[HSE06] tetragonal rutile SnO₂, zinc substituting for tin complexed with antimony substituting for tin, energetically preferred configuration in each charge state (remark: the supercell may bias an open shell's anisotropy; not checked against measurements): formation energy shift per percent of tensile biaxial (001) strain, q = +1, at EF = EV = 3 meV/%, dE_f/dε for uniaxial stress ∥ [100] (ε > 0 in tension, q = +1, EF = E_VBM, min. over orientations) = -4 meV/%, maximum strain derivative of the defect formation energy over orientations, uniaxial tension along [100], charge state +1, Fermi level at the VBM = 5 meV/%
[HSE06] monoclinic ZrO2 [P21/c], Ga on Zr's site next to N on O's site, in its lowest form at each charge (remark: the supercell may bias an open shell's anisotropy; not checked against measurements): formation energy shift per percent of tensile biaxial (001) strain, q = +3, at EF = EV = -56 meV/%, ∂E_form/∂ε for [100] uniaxial loading with free lateral relaxation, tensile strain positive, charge +3, Fermi energy at the VBM = -6 meV/%
[HSE06] quartz-type GeO₂, oxygen vacancy complexed with hafnium substituting for germanium, energetically preferred configuration in each charge state (remark: not checked against measurements): formation energy shift per percent of tensile biaxial (001) strain, q = +2, at EF = EV = 30 meV/%, dE_f/dε for uniaxial stress ∥ [100] (ε > 0 in tension, q = +2, EF = E_VBM, min. over orientations) = 8 meV/%, maximum strain derivative of the defect formation energy over orientations, uniaxial tension along [100], charge state +2, Fermi level at the VBM = 16 meV/%
[DD-r²SCAN] β-Ga₂O₃ [C2/m, no. 12], gallium vacancy complexed with hafnium substituting for gallium, energetically preferred configuration in each charge state (remark: the supercell may bias an open shell's anisotropy; not checked against measurements): formation energy sensitivity to equibiaxial tensile strain in the (001) plane for the defect with charge 0, ∂E_form/∂ε = -30 meV/%, ∂E_form/∂ε for [100] uniaxial loading with free lateral relaxation, tensile strain positive, charge 0 = -36 meV/%